Simulation summary

1. Rb2PdS6 (Pccm): r2SCAN+rVV10 calculated bandgap energy 1.15 eV